Ag [Fm-3m], Cu substituting for Ag at the unstable stacking fault for 1/6[11-2] slip on (111) | RPBE on r2SCAN geometries (remark: not checked against measurements) | ΔE_seg (site adjacent to the fault plane, nearest position, negative = segregation favored) 0.008 eV | E_seg at the most stable site near the fault, negative for binding 0.001 eV
Cu [Fm-3m], phosphorus replacing copper at the intrinsic stacking fault on the (111) plane | DFT-r2SCAN (remark: not checked against measurements) | ΔE_seg (site adjacent to the fault plane, nearest position, negative = segregation favored) -0.138 eV
GaP [F-43m], Ti on Ga's site at the coherent twin boundary on (111), a rotation twin, charge +1 | PBEsol on rescaled r2SCAN geometries (VASP) (remark: not checked against measurements; uncertain by about 0.005 eV from the potential step across the fault) | dopant segregation energy at the site closest to the fault plane, taken from the side of the polar fault with the lower dopant energy, negative values meaning segregation is favored -0.054 eV
SiC [F-43m], Ti on Si's site at the coherent twin boundary on (111), a rotation twin, charge 0 | DFT-r2SCAN (remark: not checked against measurements) | ΔE_seg (site adjacent to the fault plane, nearest position, negative = segregation favored) 0.014 eV | E_seg at the most stable site near the fault, negative for binding -0.080 eV | Δγ per 1% of sites (dilute random solution estimate) -0.6 mJ/m²
Pt in place of one Si atom 2.7 Å below the Si-terminated IrSi(011) surface, axes b < a < c | BEEF-vdW on rescaled rev-vdW-DF2 geometries (remark: the same calculation in rev-vdW-DF2 missed its lab check on pure metals; reference state: a whole plane shifted sideways, so it may depend on the slab's size) | segregation energy relative to the equivalent site 4.5 Å below the surface (negative if this site is favored) -0.04 eV
Mo [Im-3m], Rh substituting for Mo at the unstable stacking fault for 1/2[11-1] slip on (112) | PBEsol on r2SCAN geometries (remark: not checked against measurements) | ΔE_seg (site adjacent to the fault plane, nearest position, negative = segregation favored) -0.912 eV
GaAs [F-43m], substitutional Be on the Ga sublattice at an anti-phase boundary on (110), after a lateral shift from the ideal structure, charge state -1 | PBEsol on rescaled r2SCAN geometries (VASP) (remark: not checked against measurements) | ΔE_seg (site adjacent to the fault plane, nearest position, negative = segregation favored) 0.236 eV | E_seg at the most stable site near the fault, negative for binding -0.007 eV
ZnO [P63mc], Zn-site Cu at the (11-20) prism-plane stacking fault, shift vector 1/2[1-101], supercell charge -1 | HSE06 on r2SCAN geometries (remark: not checked against measurements; the charge may not stay on the guest) | ΔE_seg (site adjacent to the fault plane, nearest position, negative = segregation favored) -0.455 eV
InN [P63mc], Ca_In at the (0001) I2 stacking fault, defect charge of -1 | PBEsol on r2SCAN geometries (remark: not checked against measurements) | dopant segregation energy at the site closest to the fault plane, taken from the side of the polar fault with the lower dopant energy, negative values meaning segregation is favored 0.130 eV | dopant segregation energy at the most favorable site near the fault, taken from the side of the polar fault with the lower dopant energy, negative values meaning segregation is favored 0.058 eV
B_Ta in TaSi2(10-12) (Si-terminated, site depth 0.8 Å), boron relaxes away from the ideal site | r2SCAN+rVV10 on rescaled rev-vdW-DF2 geometries (remark: the same calculation in rev-vdW-DF2 missed its lab check on pure metals; a host atom moved far off its site; metastable, as the impurity lies lower away from the site; reference state: metastable, as the impurity lies lower away from the site) | segregation energy relative to the equivalent site 4.2 Å below the surface (negative if this site is favored) -1.67 eV
Ru [P63/mmc], Cr on Ru's site at the I1 stacking fault on (0001) | DFT-r2SCAN (remark: not checked against measurements) | ΔE_seg (site adjacent to the fault plane, nearest position, negative = segregation favored) -0.063 eV
AlN [F-43m], germanium replacing aluminum at the intrinsic stacking fault on the (111) plane, defect charge of +1 | PBEsol on rescaled r2SCAN geometries (VASP) (remark: not checked against measurements; uncertain by about 0.02 eV from the potential step across the fault) | dopant segregation energy at the site closest to the fault plane, taken from the side of the polar fault with the lower dopant energy, negative values meaning segregation is favored 0.297 eV | dopant segregation energy at the most favorable site near the fault, taken from the side of the polar fault with the lower dopant energy, negative values meaning segregation is favored 0.085 eV
RhAl [Pm-3m], Pd on Al's site at the antiphase boundary on (110), with a shift of 1/2[1-11], after sliding sideways from the ideal structure | RPBE on r2SCAN geometries (remark: not checked against measurements; the reference site may not be converged) | ΔE_seg (site adjacent to the fault plane, nearest position, negative = segregation favored) 0.176 eV
Si [Fd-3m], interstitial Co at the extrinsic stacking fault on (111), charge +1 | HSE06 on r2SCAN geometries (remark: not checked against measurements) | minimum segregation energy over sites in or beside the fault (negative for attraction) -0.018 eV
RuAl [Pm-3m], V substituting for Ru at the unstable stacking fault for [001] slip on the (110) plane | DFT-r2SCAN (remark: not checked against measurements; the guest's magnetic state differs between sites; this method probably overstates the magnetism; the straight path's top, though a path that relaxes sideways is lower) | ΔE_seg (site adjacent to the fault plane, nearest position, negative = segregation favored) -0.168 eV
Ge [Fd-3m], interstitial Cu at the extrinsic stacking fault on (111), charge +1 | PBEsol on rescaled r2SCAN geometries (VASP) (remark: not checked against measurements) | minimum segregation energy over sites in or beside the fault (negative for attraction) -0.070 eV
Al [Fm-3m], molybdenum replacing aluminum at the intrinsic stacking fault on the (111) plane | RPBE on rescaled r2SCAN geometries (VASP) (remark: not checked against measurements; the reference site may not be converged) | ΔE_seg (site adjacent to the fault plane, nearest position, negative = segregation favored) 0.029 eV | E_seg at the most stable site near the fault, negative for binding -0.071 eV
GaSb [F-43m], substitutional Zn on the Ga sublattice at an anti-phase boundary on (110), defect charge of -1 | PBEsol on rescaled r2SCAN geometries (VASP) (remark: not checked against measurements) | ΔE_seg (site adjacent to the fault plane, nearest position, negative = segregation favored) 0.164 eV | E_seg at the most stable site near the fault, negative for binding -0.021 eV
substitutional Al at the Ti site 0.2 Å below the Si/Ti-terminated Ti5Si3(0001) surface | r2SCAN+rVV10 on rescaled rev-vdW-DF2 geometries (remark: the same calculation in rev-vdW-DF2 missed its lab check on pure metals; the slab may have a lower magnetic state; reference state: run without spin, though it may be magnetic) | segregation energy relative to the equivalent site 5.1 Å below the surface (negative if this site is favored) -1.20 eV
InP [F-43m], Ge on In's site at the antiphase boundary on (110), after sliding sideways from the ideal structure, charge +1 | DFT-r2SCAN (remark: not checked against measurements; the reference site may not be converged) | ΔE_seg (site adjacent to the fault plane, nearest position, negative = segregation favored) -0.432 eV
Ir [Fm-3m], lithium on an iridium site at a coherent twin boundary (CTB) on (111) | RPBE on r2SCAN geometries (remark: not checked against measurements) | ΔE_seg (site adjacent to the fault plane, nearest position, negative = segregation favored) -0.209 eV
GaN [P63mc], Ga-site Mg at the (11-20) prism-plane stacking fault, shift vector 1/2[1-101], supercell charge -1 | DFT-r2SCAN (remark: not checked against measurements) | ΔE_seg (site adjacent to the fault plane, nearest position, negative = segregation favored) -0.146 eV
Pt [Fm-3m], Mn on Pt's site at the coherent twin boundary on (111) | RPBE on r2SCAN geometries (remark: not checked against measurements) | ΔE_seg (site adjacent to the fault plane, nearest position, negative = segregation favored) 0.021 eV | E_seg at the most stable site near the fault, negative for binding -0.023 eV
Al in place of one Ni atom in the top plane of the Ni-terminated δ-Ni2Si(100) surface, axes b < a < c | BEEF-vdW on rescaled rev-vdW-DF2 geometries (remark: the same calculation in rev-vdW-DF2 missed its lab check on pure metals) | segregation energy relative to the equivalent site 4.4 Å below the surface (negative if this site is favored) -0.81 eV